Computed values

Crystal & Space group & Case & Functional & Remark & Result \\
\hline
monoclinic Hf2Sn2S7Te & No. 8 & at 6 GPa & GGA-PBEsol & - & atomic volume 21.1 A^3/atom \\
hexagonal FeNiSn2 & No. 191 & at 12 GPa & GGA-PBEsol & - & ΔV/V -7.634 % \\
monoclinic Ru2Pd2Si3Ge & No. 6 & - & MS2 & doubtful: it includes the strain energy of another functional's geometry & ΔEf -0.51 eV/atom \\
orthorhombic AlBSb2 & No. 51 & - & r2SCAN+rVV10 & - & calculated energy band gap 0.00 eV \\